Simulation summary

Task: estimate the r2SCAN+rVV10 result for tetragonal Sc$_{2}$NiGa (P4/mmm).
Answer: DOS near E$_{F}$ (about ±0.2 eV) 0.572 states/eV per atom and average v$_{F}$ 4.109 10⁵ m/s

Task: estimate the SevenNet-0 (machine-learned potential) result for orthorhombic Ca$_{2}$MgTe$_{2}$S (Immm).
Answer: incompressibility 43 GPa

Q: What does TASK give for rhombohedral NaAsSe$_{2}$ (R3m)?
A: The harmonic mean of the directional hole effective masses is 0.702 mₑ.

Q: What does DFT-LDA give for rhombohedral CsAg$_{2}$YCl$_{6}$ (R$\bar{3}$)?
A: The mean atomic volume is 29.9 Å^3/atom.